When C on Si's site near the interface of SiO2 on 4H-SiC(1-100) (5.8 Å into the amorphous SiO2 from interface 1, at a site bonded to 4 O) is calculated with r²SCAN (remark: one site in one model; includes a wider rearrangement of the stack; not converged with the cell's size; its depth differs with its charge; the same calculation in HSE06 missed its lab check), the effective correlation energy U_eff at charge state 0 is 4.02 eV.